DFT results

With ωB97X-D3(BJ), we obtain for gaseous FeCl2(CO)⁺ (sextet, cation of: carbonyldichloroiron) a Fe-Cl distance (center to ligand) of 2.064 Å, a Fe-C distance of 2.225 Å, a C-Fe-Cl angle of 114 degrees and a Cl-Fe-Cl angle of 132 degrees.
With ωB97X-D3(BJ), we obtain for gaseous FeCl2(CO)4⁺ (doublet, cation of: tetracarbonyldichloroiron) a Fe-Cl distance (center to ligand) of 2.172 Å, a Fe-C distance (center to ligand) of 1.942 Å, a smallest C-Fe-C angle of 87 degrees, a largest C-Fe-C angle of 180 degrees, a C-Fe-Cl angle of 90 degrees and a Cl-Fe-Cl angle of 180 degrees.
Calculations on gaseous FeCl2(CO)2⁻ (quartet, anion of: dicarbonyldichloroiron) with ωB97X-D3(BJ) yield a Fe-Cl distance (center to ligand) of 2.289 Å, a Fe-C distance (center to ligand) of 1.928 Å, a C-Fe-C angle of 87 degrees, a C-Fe-Cl angle of 110 degrees and a Cl-Fe-Cl angle of 124 degrees.
With ωB97X-D3(BJ), we obtain for gaseous FeCl2(CO)2 (name: dicarbonyldichloroiron) a Fe-Cl distance (center to ligand) of 2.182 Å, a Fe-C distance (center to ligand) of 2.160 Å, a C-Fe-C angle of 100 degrees, a smallest C-Fe-Cl angle of 101 degrees, a largest C-Fe-Cl angle of 102 degrees and a Cl-Fe-Cl angle of 143 degrees.